{"formula": "BiCa3P", "sg": "#167", "xc": "r2SCAN+rVV10 shifted to the HSE06 gap", "refractive index at long wavelengths": 3.11, "electronic permittivity": 9.69, "refractive index at 589 nm": 4.00, "birefringence at long wavelengths": 0.022, "birefringence at 589 nm": 0.247, "onset of direct absorption at 1 per μm [eV]": 1.25}